Simulation summary

Within ωB97M-V/C-PCM//B3LYP-D4, the Si-Ge bond-breaking step in wet etching of SiGe (modeled by the SiH₃-GeH₃ cluster) by liquid water (+3 explicit H2O, pure H2O, direct, no adduct) (remark: this method missed its lab check; ωB97M-V's barriers for Ge and SiGe are far above those from measured etch rates) is found to have a free energy of activation ΔG_act (25 °C, max. rise from reactants or any prior minimum) of 116.7 kJ mol⁻¹ and a base-10 logarithm of the per-bond Eyring rate (s⁻¹) in neat water at 25 °C of -7.7.

Within ωB97M-V/SMD//B3LYP-D4, the aqueous cleavage of the Si-O bond of Si(OSiH3)2(OH)-OSiH3 (a cluster model of SiO2) by water (helped by H2PO4⁻) (3 further explicit waters, etchant at 1 mol/L, an alternative to the lowest path found, associative path) (remark: this method missed its lab check) is found to have a free energy of activation ΔG_act (25 °C, max. rise from reactants or any prior minimum) of 58.8 kJ mol⁻¹.

the aqueous cleavage of the Si-H bond of Si(BH3⁻)(SiH3)(OH)-H (a cluster model of silicon with boron) by HF (3 further explicit waters, etchant at 1 mol/L, an alternative to the lowest path found, dissociative path) was studied in DLPNO-CCSD(T)/CBS//B3LYP-D4 plus ωB97M-V/SMD solvation (remark: this method missed its lab check; rough, as a constrained structure stands in for a saddle), where its free energy of activation ΔG_act (25 °C, max. rise from reactants or any prior minimum) equals 125.7 kJ mol⁻¹.

Within ωB97M-V/SMD//B3LYP-D4, the aqueous oxidation of the Si-Si bond of Si(OSiH3)2(SiH3)-SiH3 (a cluster model of silicon under its native oxide) by HO2⁻ (explicit solvation by 3 extra waters, 1 molar etchant, oxidation in more than one elementary step) (remark: this method missed its lab check; rough, as its top isn't a saddle) is found to have a free energy of activation ΔG_act (25 °C, max. rise from reactants or any prior minimum) of 23.5 kJ mol⁻¹, a log10(k_Eyring/s⁻¹) per bond at 25 °C with 1 mol/L etchant of 8.7 and a log10 k_Eyring (second order, per bond, k in L mol⁻¹ s⁻¹, dilute limit, 25 °C) of 8.7.

Within PBE0-D3(BJ)/SMD//B3LYP-D4, Si-N bond scission by aqueous H₂SO₄ in Si(NHSiH₃)₂(OH)-NHSiH₃ (a model cluster for Si3N4) (with 3 extra water molecules treated explicitly, 1 mol L⁻¹ preassembled etchant, via an associative pathway) (remark: this method missed its lab check; ωB97M-V's Si-N barriers are far below those from measured etch rates) is found to have a free energy of activation ΔG_act (25 °C, max. rise from reactants or any prior minimum) of 27.6 kJ mol⁻¹ and a log10 of the Eyring rate constant per bond (s⁻¹) at 25 °C and 1 M preassociated etchant of 8.0.

the wet-etch step in which acid hydrolysis with H₃O⁺(aq) breaks the B-O bond of B(OH)₂-OSi(OH)₃ (model cluster for borosilicate glass) (explicit solvation by 3 further H2O, 1 mol dm⁻³ etchant, by an associative mechanism) was studied in LC-ωPBE-D3(BJ)/SMD//B3LYP-D4 (remark: this method missed its lab check; probably too high, as the hydronium must stay beside the bond), where its free energy of activation ΔG_act (25 °C, max. rise from reactants or any prior minimum) equals 78.1 kJ mol⁻¹ and its log10(k_Eyring/s⁻¹) per bond at 25 °C with 1 mol/L etchant equals -0.9.

Si–N bond cleavage by H₃PO₄ together with H₃O⁺ in the silicon nitride cluster model Si(NH₂)₂F-NHSiH₃ in aqueous solution (associative alternative to the most favorable pathway found, 1 M etchant as a preformed complex, 3 added explicit waters) was studied in LC-ωPBE-D3(BJ)/SMD//B3LYP-D4 (remark: this method missed its lab check; ωB97M-V's Si-N barriers are far below those from measured etch rates), where its free energy of activation ΔG_act (25 °C, max. rise from reactants or any prior minimum) equals 50.5 kJ mol⁻¹.

Within r²SCAN-D4/SMD//B3LYP-D4, the reaction of Si(OH)₂F-OH with HF in water that breaks the Si-O bond (explicit solvation by 3 further H2O, 1 mol dm⁻³ etchant, by an associative mechanism) (remark: this method missed its lab check) is found to have a free energy of activation ΔG_act (25 °C, max. rise from reactants or any prior minimum) of 32.2 kJ mol⁻¹ and a log10(k_Eyring/s⁻¹) per bond at 25 °C with 1 mol/L etchant of 7.2.

the aqueous cleavage of the Si-O bond of Si(OH)3-OSi(OH)3 (a cluster model of SiO2) by water (helped by NH3) (3 further explicit waters, etchant at 1 mol/L, associative path) was studied in PBE0-D3(BJ)/SMD//B3LYP-D4 (remark: this method missed its lab check), where its free energy of activation ΔG_act (25 °C, max. rise from reactants or any prior minimum) equals 61.0 kJ mol⁻¹ and its log10(k_Eyring/s⁻¹) per bond at 25 °C with 1 mol/L etchant equals 2.1.

Within DLPNO-CCSD(T)/CBS//B3LYP-D4 plus ωB97M-V/SMD solvation, Si-N bond breaking by acid hydrolysis (H₃O⁺ in water, Si3N4 cluster model Si(NH₂)₂F-NHSiH₃) (1 further explicit water, etchant at 1 mol/L, associative path) (remark: this method missed its lab check; probably overstates the barrier, as another protonated group would leave first; with so few waters the separated reactants lie too high, so the etchant seems too reactive; ωB97M-V's Si-N barriers are far below those from measured etch rates) is found to have a free energy of activation ΔG_act (25 °C, max. rise from reactants or any prior minimum) of 83.2 kJ mol⁻¹ and a log10(k_Eyring/s⁻¹) per bond at 25 °C with 1 mol/L etchant of -1.8.

Within ωB97M-V/C-PCM//B3LYP-D4, the aqueous cleavage of the Si-H bond of Si(AsH2)(SiH3)(OH)-H (a cluster model of silicon with arsenic) by OH⁻ (microsolvated by 3 extra waters, 1 mol/L etchant, associative route, not the most favorable path found) (remark: this method missed its lab check) is found to have a free energy of activation ΔG_act (25 °C, max. rise from reactants or any prior minimum) of 53.4 kJ mol⁻¹.

the aqueous cleavage of the Si-N bond of Si(OSiH3)3-NHSiH3 (a cluster model of silicon oxynitride) by F⁻ (3 further explicit waters, etchant at 1 mol/L, associative path) was studied in LC-ωPBE-D3(BJ)/SMD//B3LYP-D4 (remark: this method missed its lab check; ωB97M-V's Si-N barriers are far below those from measured etch rates), where its free energy of activation ΔG_act (25 °C, max. rise from reactants or any prior minimum) equals 81.0 kJ mol⁻¹ and its log10(k_Eyring/s⁻¹) per bond at 25 °C with 1 mol/L etchant equals -1.4.